Computed values

A 2D sheet of S4 Se3 Te1 Ti4 was studied in LDA (remark: doubtful: the cell and its end members may not have kept one structure), where its energy of mixing from TiSSe and TiSTe as such sheets equals -2.990 meV/atom.